tetragonal Ti3Rh12Sn (P4/mmm, tetragonal)
functional: DFT-r2SCAN
width of hyperbolic range: 0.00 eV
mean interband ε2 from 800 to 2500 nm: 55

orthorhombic Y6Mg5Au (Cmmm, orthorhombic)
functional: DFT-r2SCAN
width of hyperbolic range: 0.00 eV
mean interband ε2 from 800 to 2500 nm: 26

CaPd2Bi2 (P21/m)
functional: DFT-r2SCAN
width of hyperbolic range: 0.00 eV
mean interband ε2 from 800 to 2500 nm: 32

Y3Mg3PdPtCu (P-6)
functional: DFT-r2SCAN
width of hyperbolic range: 0.00 eV
mean interband ε2 from 800 to 2500 nm: 42

orthorhombic La3In4 (Cmcm, orthorhombic)
functional: DFT-r2SCAN
width of hyperbolic range: 0.00 eV
mean interband ε2 from 800 to 2500 nm: 35

rhombohedral Ca2Pt3Ga (R-3m, rhombohedral)
functional: DFT-r2SCAN
width of hyperbolic range: 0.00 eV
mean interband ε2 from 800 to 2500 nm: 48

Ni7GeP2 (I4/mmm)
functional: DFT-r2SCAN
width of hyperbolic range: 0.00 eV
mean interband ε2 from 800 to 2500 nm: 41

tetragonal Na2Au (I4/mcm, tetragonal)
functional: DFT-r2SCAN
width of hyperbolic range: 0.00 eV
mean interband ε2 from 800 to 2500 nm: 13

tetragonal Sr2Pd6As5 (I4/mmm, tetragonal)
functional: DFT-r2SCAN
width of hyperbolic range: 0.00 eV
mean interband ε2 from 800 to 2500 nm: 23

tetragonal Au2ZnAl (P4mm, tetragonal)
functional: DFT-r2SCAN
width of hyperbolic range: 0.00 eV
mean interband ε2 from 800 to 2500 nm: 28

monoclinic Sc2Rh4Ga3 (C2/m, monoclinic)
functional: DFT-r2SCAN
width of hyperbolic range: 0.00 eV
mean interband ε2 from 800 to 2500 nm: 32

tetragonal SrPt2Sn2 (P4/nmm, tetragonal)
functional: DFT-r2SCAN
width of hyperbolic range: 0.00 eV
mean interband ε2 from 800 to 2500 nm: 37